First-principles data

- Pd2Ag7 (P-31m, no. 162): GAM (remark: doubtful: it includes the strain energy of another functional's geometry) formation enthalpy 0.00 eV atom⁻¹